Simulation summary

## Co3Ni [P6_3/mmc]
DFT-r2SCAN results
largest atomic moment: 1.94 μB
magnetisation: 1.67 T
size of the spin polarisation at Fermi level: 48 %
lead of parallel spins over the best other order: 122 meV per magnetic atom

## Eu2GeS4 [P21/m]
r²SCAN+rVV10 results
remark: the magnetic order is undecided
largest atomic moment: 6.83 μB
magnetisation: 0.96 T
lead of parallel spins over the best other order: 1 meV per magnetic atom

## Fr9Mn2O2F9 [Cmcm]
r²SCAN+U results
remark: the magnetic order is undecided
largest atomic moment: 4.25 μB
magnetisation: 0.00 T
lead of parallel spins over the best other order: -48 meV per magnetic atom

## Na2Fe3O6 [P-1]
DFT-r2SCAN results
largest atomic moment: 3.78 μB
magnetisation: 0.00 T
lead of parallel spins over the best other order: -79 meV per magnetic atom

## Sr2MnSbO6 [C2/m]
DFT-r2SCAN results
largest atomic moment: 3.26 μB
magnetisation: 0.37 T
lead of parallel spins over the best other order: 4 meV per magnetic atom

## CrTaO2(OH)4 [P1]
DFT-r2SCAN results
largest atomic moment: 2.37 μB
magnetisation: 0.00 T
lead of parallel spins over the best other order: -3 meV per magnetic atom

## clinopyroxene CaMnSi2O6
DFT-r2SCAN results
largest atomic moment: 4.18 μB
magnetisation: 0.00 T
lead of parallel spins over the best other order: -13 meV per magnetic atom

## 2H-AgFeO2 [P63/mmc]
r²SCAN+U results
largest atomic moment: 4.02 μB

## Ba2Cu3O4Br2 [I4/mmm]
rev-vdW-DF2 results
remark: the magnetic order is undecided
largest atomic moment: 0.41 μB
magnetisation: 0.04 T
size of the spin polarisation at Fermi level: 48 %
lead of parallel spins over the best other order: 0.0 meV per magnetic atom

## MnPdSi [Pnma]
DFT-r2SCAN results
largest atomic moment: 3.54 μB
magnetisation: 0.90 T
size of the spin polarisation at Fermi level: 7 %

## chromium difluoride (CrF2) [P4/nbm]
DFT-PBE results
largest atomic moment: 2.56 μB
magnetisation: 0.00 T
lead of parallel spins over the best other order: -227 meV per magnetic atom
experimental value: CrF2 (distorted rutile, P21/c): ordered moment = 3.96 μB (for Cr)

## V2RuB2 [P4/mbm]
DFT-r2SCAN results
largest atomic moment: 0.25 μB
magnetisation: 0.16 T
size of the spin polarisation at Fermi level: 5 %
lead of parallel spins over the best other order: 1 meV per magnetic atom

## Mn2C [P-31m]
DFT-r2SCAN results
largest atomic moment: 2.54 μB
magnetisation: 1.97 T
size of the spin polarisation at Fermi level: 39 %
lead of parallel spins over the best other order: 45 meV per magnetic atom

## CuBrCl [Cm]
DFT-r2SCAN results
largest atomic moment: 0.52 μB
magnetisation: 0.00 T
lead of parallel spins over the best other order: -20 meV per magnetic atom

## SrCaCo4As4 [P4/mmm]
DFT-r2SCAN results
largest atomic moment: 0.80 μB
magnetisation: 0.21 T
size of the spin polarisation at Fermi level: 18 %
lead of parallel spins over the best other order: 2 meV per magnetic atom

## FeCrF6 [R-3]
r²SCAN+U results
largest atomic moment: 4.10 μB
magnetisation: 0.24 T
lead of parallel spins over the best other order: -34.4 meV per magnetic atom